| compound | system | functional | remark | ΔE_r for forming the adsorbed products from the non-interacting reactants [eV] |
|---|---|---|---|---|
| pristine cubic TaN(100), distorted | reaction Ru(chd)(CO)3 → C9H7O3Ru* + H* (by C-H scission, on the surface's metal atoms; Ru(chd)(CO)3 = tricarbonyl(1,3-cyclohexadiene)ruthenium), 1.54 nm² cell | rev-vdW-DF2//r²SCAN+rVV10 | not checked against measurements; a structure isn't fully relaxed; its electronic state is in doubt; other bonds change too; the ideal slab's distortion is peculiar to this cell | -2.44 |